Calculated properties

Cs4CoFe4AlGe6O24 (P-1); r2SCAN+U; E_f: -1.9 eV per atom
Ti4N3 (I4/mmm); DFT-r2SCAN; E_f: -1.7 eV per atom
ScNi (Cmcm); DFT-r2SCAN; E_f: -0.4 eV per atom; vs measured: ScNi (phase not stated): formation enthalpy = -89.3 kJ/mol (298 K, high temperature calorimetry)
Pd3Pb3Bi4 (R-3), without spin polarization; r2SCAN+rVV10; E_f: -0.2 eV per atom
BaZnO2 (I-42d); DFT-r2SCAN; E_f: -2.2 eV per atom
K2ReO3 (Immm); DFT-PBEsol; E_f: -1.6 eV per atom
Mn2Ir3Ga2 (Immm); DFT-r2SCAN; E_f: -0.4 eV per atom
Ca3Ag2Al7 (R-3m); DFT-r2SCAN; E_f: -0.3 eV per atom
Mn3Rh4PdAgIn3 (P21); DFT-r2SCAN; E_f: -0.4 eV per atom
β-gallium(III) selenide (Cc); r2SCAN+rVV10; E_f: -0.7 eV per atom; vs measured: Ga2Se3 (cubic, F-43m): formation enthalpy = -408.8 kJ/mol (298 K)
BaYHO2 (P4/mmm); DFT-r2SCAN; E_f: -2.6 eV per atom
EuCo5 (P6/mmm); DFT-r2SCAN; E_f: 0.0 eV per atom
Hg3(BF4)AsS (P3m1); r2SCAN+rVV10; E_f: -1.7 eV per atom
Ca2NBr (calcium nitride bromide) (R-3m); DFT-r2SCAN; E_f: -1.6 eV per atom
Nb2Mo2O11 (P-1); DFT-r2SCAN; E_f: -2.4 eV per atom
BaTe2 (barium ditelluride) (I4/mcm); r2SCAN+rVV10; E_f: -1.4 eV per atom
Ti13Nb2Al3Sb9 (P6_3/mcm); DFT-r2SCAN; E_f: -0.5 eV per atom
anatase-type ZrO2 (I41/amd); DFT-r2SCAN; E_f: -3.7 eV per atom; vs measured: ZrO2 (baddeleyite, P21/c): formation enthalpy = -1100.6 kJ/mol
ZnAlON (P2_1/c); DFT-r2SCAN; E_f: -1.7 eV per atom
Hf4C3Bi2 (R-3m); DFT-r2SCAN; E_f: -0.9 eV per atom
KCu2NiO6 (Cmcm); DFT-r2SCAN; E_f: -0.9 eV per atom
Tl2TiO3 (P-1); HSEsol; E_f: -1.9 eV per atom
La2Cu3O6 (Cmmm); DFT-PBEsol; E_f: -1.8 eV per atom
RbNa2Th6Mg8P8N6H (P3m1); r2SCAN+rVV10; E_f: -1.3 eV per atom
low-pressure magnesium boron nitride; r2SCAN+rVV10; E_f: -1.1 eV per atom
MgFe5O9 (P-1); r2SCAN+U; E_f: -1.8 eV per atom
La3MoO6 (R-3); r2SCAN+U+rVV10; E_f: -3.3 eV per atom
Cs12Ag5BiCuV5Te24 (P1); r2SCAN+rVV10; E_f: -0.7 eV per atom
CaPdO2 (P4/mmm); r2SCAN+rVV10; E_f: -1.9 eV per atom
Mg2SiSe4 (I-4); r2SCAN+rVV10; E_f: -1.0 eV per atom
Tl4In2Cr3HfTi2Se16 (C2); DFT-r2SCAN; E_f: -0.9 eV per atom
Be24C9N4 (I4/m); DFT-r2SCAN; E_f: -0.5 eV per atom